LiAgF2 (P4/mmm, no. 123) | SevenNet-0 (machine-learned potential) | energy of mixing from AgF and LiF in the Pm-3m structure 144.4 meV/atom